Simulation summary

Formula	Space group	Case	Method	Remark	Result
layered hexagonal (held flat) Al0.83Sc0.17N with Gd on 2.08% of the cation sites	-	stress-free, one quasi-random Al39Sc8GdN48 cell	r²SCAN+rVV10	not checked against measurements	energy difference from the wurtzite phase, E − E_wurtzite 153.0 meV per formula unit
clean Ru(0001) surface	-	reaction BuCN → C5H8N* + H* (by C-H scission; BuCN = pentanenitrile), simulation cell cross-section 1.01 nm²	r²SCAN+rVV10	not checked against measurements	ΔE, separated reactants → adsorbed products -2.36 eV
a-InGaZnO4 cooled at a rate of 3 × 10¹² K/s	-	In atom (with a share of the trapped electrons; neighbours O at 2.13, 2.14, 2.16, 2.32 and 2.38 Å; nearest metal In at 2.95 Å; 2.51 Å from the defect) at interstitial H (charge -1; as a hydroxyl; nearest metals In at 2.5 Å, Zn at 2.6 Å, In at 2.6 Å, Ga at 2.8 Å and Zn at 2.8 Å)	LAK ΔSCF on r²SCAN geometries	not checked against measurements; a learned potential made the glass; it may ionize in a larger cell; metals trap two of the electrons, and in HSE06 such forms are almost never as stable as charge +1; without the cell's charged background, about 0.2 eV higher per unit of positive charge	ΔBE(In 3d) relative to the In mean in the defect-free film -0.32 eV
α-quartz SiO2	P3221	C on O's site next to C on O's site, charge +1, spin 1/2, about C1 symmetry, nucleus: O with 2 Si at 1.59 to 1.62 Å, 3.78 Å from the atom with the most spin	HSE06 hybrid DFT	this charge is never the stable one	¹⁷O hyperfine coupling (Axx + Ayy + Azz)/3 -14.9 MHz; b(¹⁷O) in A∥ = a + 2b -2.00 MHz; ¹⁷O NQCC -5.39 MHz; ηQ 0.13; Voronoi spin population of the atom 0.012 electrons; l = 0 projected spin population in the atom's PAW sphere 0.002 electrons
S-doped Σ3 (112)[1-10] symmetric tilt grain boundary of fcc Cu	-	substitutional (Cu replaced), solute loading 6.39 atoms per nm²	LAK + Landauer transport	the same calculation in r2SCAN missed its lab check on pure metals' clean boundaries; may not be converged	ΔRA relative to the clean boundary 0.583 fΩ m²; area-specific resistance 0.692 fΩ m²; mean reflection coefficient for electrons 43.8 %; conductance per area from the Landauer formula 0.6323 ×10¹⁵ S/m²
hydroxylated m-ZrO2(-111), bridging OH coverage 4.5 nm⁻²	-	reaction [C2H5O]* + Ru(EtCp)2 → EtCp* + [C2H5O]Ru(EtCp) (Ru(EtCp)2 = bis(ethylcyclopentadienyl)ruthenium) at a full inhibitor layer of ethanol (bound by EtOH + OH* → C2H5O* + H2O; 4.5 per nm²), less one molecule per cell,, simulation cell cross-section 1.33 nm²	optB88-vdW//r²SCAN+rVV10	not checked against measurements; the separated products may be too high	energy of the separated products relative to the separated reactants 2.79 eV
Si(100)-(2×1), with one H on each dimer atom	-	surface Si atom (bonded to 3 Si, and to C of the adsorbate; level with the adsorbate-free surface's top heavy atom) beside reacted C2H4 (turned into C2H5 (with H from the slab, on Si)), coverage 0.85 per nm²	PBEsol ΔSCF on r²SCAN+rVV10 geometries	other products may be lower	Si 2p3/2 binding energy (referenced to the vacuum level of the adsorbate-free surface, calibrated to one measured line) 104.16 eV; binding energy offset of the silicon 2p3/2 photoemission peak from the substrate's own peak 0.17 eV
sinoite (disilicon dinitride oxide)	-	tin atom occupying a silicon lattice site (SnSi), overall spin moment 0 μB when the defect charge is 0, 1 μB when it is -1	DD-r²SCAN	one charge is never the lowest (negative U); one vibration describes it poorly; such values missed their lab check	dimensionless Huang–Rhys coupling constant S for the defect relaxing in charge state 0 from its charge -1 geometry 68; effective phonon frequency ħΩ for charge state 0 in the 0/-1 configuration coordinate diagram 25 meV; dimensionless Huang–Rhys coupling constant S for the defect relaxing in charge state -1 from its charge 0 geometry 51; effective phonon frequency ħΩ for charge state -1 in the 0/-1 configuration coordinate diagram 31 meV; full width at half maximum of the emission band at 0 K for hole capture at charge -1 0.63 eV
tetragonal Lu-Ni-In compound Lu2Ni2In	P4/mbm	at the r2SCAN equilibrium geometry	r²SCAN + Boltzmann transport with a constant relaxation time	this method missed its lab check on Hall coefficients for a constant mean free path	ordinary low-field Hall coefficient RH for B ∥ a at 295 K (negative for electrons) -1.39 ×10⁻¹⁰ m³/C; low-field ordinary Hall coefficient RH at 295 K for B ∥ c -2.37 ×10⁻¹⁰ m³/C; direction-averaged ordinary low-field Hall coefficient RH at 295 K (negative for electrons) -1.72 ×10⁻¹⁰ m³/C
fluorine-on-oxygen substitutional defect in amorphous indium-gallium-zinc oxide (In:Ga:Zn molar ratio of 4:2:3)	-	O site originally coordinated by two Ga at 1.89 and 1.92 Å and two In at 2.29 and 2.30 Å	HSE06 (relaxed in HSE06)	a learned potential made the glass; not checked against measurements; one site in one model	Ec − ε(1-/1+) -1.03 eV
N(CH3)3 adsorbed on Al/Rh-terminated RhAl(110)	-	-	detailed balance with unit sticking on optB88-vdW//rev-vdW-DF2	the same calculation in rev-vdW-DF2 missed its lab check on binding energies	log10 k_des(200 °C) in s⁻¹ 5.7; log10 k_des(300 °C) in s⁻¹ 7.6; log10 k_des(400 °C) in s⁻¹ 8.8
Ge–O bond cleavage in Ge(OH)3-OSiH3 (a cluster model of SiGe oxide) by NH3 in aqueous solution	-	3 additional explicit water molecules, 1 M etchant, associative mechanism	PBE0-D3(BJ)/SMD//B3LYP-D4	this method missed its lab check; in ωB97M-V/SMD it lies below a neighboring minimum, so is no barrier from that side	G(TS4) − G(separated reactants) for Ge-O cleavage at 25 °C 52.6 kJ mol⁻¹
alpha-alumina	-	hydrogen interstitial adjacent to a fluorine atom occupying an oxygen lattice site (H_i–F_O), charge -1, spin 1/2, about C1 symmetry, nucleus: O with 4 Al at 1.84 to 2.13 Å, 2.13 Å from the atom with the most spin	r²SCAN on HSE06 geometries	this charge is never the stable one	¹⁷O NQCC 2.43 MHz; Voronoi spin population of the atom 0.055 electrons
short-circuited metal-ferroelectric-metal capacitor with (001)-oriented Pca21 ZrO2 and RhAl(110) electrodes	-	8 cation planes thick, CsCl-type RhAl strained to fit the film, abrupt single-domain model, polarization counted from cubic fluorite, at the interface that the polarization points toward	r²SCAN+rVV10	not checked against measurements; the film reconstructed here	N_contacts/A for Zr(film)–Rh(electrode) 12.5 per nm²; minimum Zr(film)–Rh(electrode) interatomic distance d_min 2.76 Å; mean contact distance d(Zr_film–Rh_electrode) 3.09 Å; N_contacts/A for Zr(film)–Al(electrode) 13.8 per nm²; minimum Zr(film)–Al(electrode) interatomic distance d_min 2.94 Å; mean contact distance d(Zr_film–Al_electrode) 3.16 Å
anatase titanium dioxide	I41/amd	hydrogen interstitial adjacent to a nitrogen atom occupying an oxygen lattice site (H_i–N_O), charge 0, atom: Ti with 5 O at 1.89 to 2.01 Å, 1 N at 2.00 Å and 1 H at 2.38 Å, 2.0 Å from the defect	HSE06 ΔSCF on r²SCAN geometries	such values missed their lab check, which had only other elements	Ti 2p core-level binding energy shift from the defect-free crystal -0.37 eV
cyclo-C(CHCH2)CHCHCHCHCH adsorbed on Mo(110)	-	-	detailed balance with unit sticking on optB88-vdW//rev-vdW-DF2	the same calculation in rev-vdW-DF2 missed its lab check on binding energies	log10 k_des(200 °C) in s⁻¹ -20.8; log10 k_des(300 °C) in s⁻¹ -13.7; log10 k_des(400 °C) in s⁻¹ -8.7
cubic yttrium oxide	-	boron atom occupying an oxygen lattice site (BO), μi = μi(pure element) for every species	rev-vdW-DF2 with HSE06 band edges	not checked against measurements	midgap formation energy 6.17 eV; thermodynamically stable charge state at EF = E_VBM + Eg/2 3 e
Rh(111): Rh(C2H4)2(acac)* -> Rh(C2H4)2* + acac*	-	acac: acetylacetonate	harmonic transition-state theory on RPBE//rev-vdW-DF2	it probably has a faster way to split	log10 of the backward rate constant in site⁻¹ s⁻¹ at 300 °C and unit coverages 6.9; log10 of the fraction of gas-phase collisions with the surface that lead to reaction at 300 °C -13.6
amorphous Si3N4 with 4.3 NH2 and 4.3 NH per nm²	-	etch step (*N)SiF3 + H2O(g) → *NH + SiF3(OH)(g) (H2O breaking the last Si-N back bond; once the site has reacted with 2 HF; the site also has a dative bond to *NH2), at the Si that starts bonded to F at 1.61, F at 1.61, F at 1.63, N at 1.73 and N at 2.15 Å, whose 1.73 Å bond breaks, 1.16 nm² cell	transition-state theory on HSE06-D3(BJ)//r²SCAN+rVV10 with a CCSD(T) cluster correction	r2SCAN+rVV10 missed its lab check on barriers; its edge-sharing tetrahedra may be unusually reactive; one patch of a glass that a learned potential made; one site of one small amorphous model; the surface is metastable, as it has a lower form	decadic logarithm of the barrier-crossing frequency per vacant site in s⁻¹ from the gas at 1 Torr and 25 °C -14.4; decadic logarithm of the barrier-crossing frequency per vacant site in s⁻¹ from the gas at 1 Torr and 250 °C -7.7; decadic logarithm of the barrier-crossing frequency per vacant site in s⁻¹ from the gas at 1 Torr and 600 °C -4.0; log10 k (k in s⁻¹, reaction from the adsorbed state, 25 °C) -10.1; log10 k (k in s⁻¹, reaction from the adsorbed state, 250 °C) -1.1; log10 k (k in s⁻¹, reaction from the adsorbed state, 600 °C) 3.6
[CoCl3(OH)]²⁻ dianion in the aqueous phase	-	tetrahedral, quartet	B3LYP-D4/C-PCM with no outer waters	-	highest harmonic frequency 3796 cm-1
cubic AlSb (aluminum antimonide)	F-43m	hydrogen atom occupying an antimony lattice site (HSb), μi = μi(pure element) for every species	rev-vdW-DF2 with HSE06 band edges	not checked against measurements	midgap formation energy 2.71 eV; thermodynamically stable charge state at EF = E_VBM + Eg/2 -1 e
cubic InP (indium phosphide)	F-43m	sheared along [001] on (110), cell otherwise free to relax	r2SCAN meta-GGA	-	effective elastic constant of the slowest sound wave at shear strain γ = 26.2% 2.6 GPa
monoclinic (P21/c) HfO2 with Y on 12.5% of the cation sites and F on 6.25% of the anion sites	-	stress-free, one quasi-random Hf28Y4O60F4 cell	DFT-LDA	not checked against measurements	total energy difference with respect to the polar Pca2_1 polymorph -40.9 meV per formula unit
LuIr2	Fd-3m	r2SCAN structure	r²SCAN+SOC	-	vF (Fermi-surface average) 2.68 ×10⁵ m/s